Simulation summary

When Pt$_3$AuBi$_8$ (R$\bar{3}$) is calculated with PET-MAD-S 1.6 (machine-learned potential), the bulk modulus K is 83 GPa.